HSE06 + spin-orbit coupling run on Mg2Sn2As3P (C2) finished: intrinsic σ/τ at 900 K = 0.00046 ×10¹⁸ per Ω m s
r2SCAN and r2SCAN+rVV10 run on Mo₃Se₂S₄ (P3m1) finished: highest polar longitudinal optical phonon frequency = 466 cm^-1